DFT results

Compound, Space group, Theory, NLO coefficient d_powder [pm/V], Largest second-harmonic generation d coefficient for all-parallel polarisations [pm/V], Miller's ratio [pm/V]
Ca2ZrF8, I-42m, r2SCAN, 0.04, 0.06, 0.021
K3WO(SH)S3, Pmn21, r2SCAN, 1.93, 3.48, 0.145
LaTiNbO6, C2, r2SCAN, 0.97, 1.68, 0.018
Tl2CuAsO4, P21, r2SCAN, 4.26, 9.31, 0.079